DFT results

[r2SCAN + T-matrix and Boltzmann transport] monoclinic gallia, oxygen vacancies, 4-fold coordinated O site, defect charge +2, 1e20 defects per cm³, isotropic average, scattering by free carriers not included (remark: this method missed its lab check on dopants that give free carriers; the defect's scattering is probably a little low; probably a little high, from the phonon mesh; a lower structure may have been missed; this charge state may not be the stable one): reduction of the lattice thermal conductivity at 300 K = 19 %, added thermal resistivity at 300 K = 12 m K/kW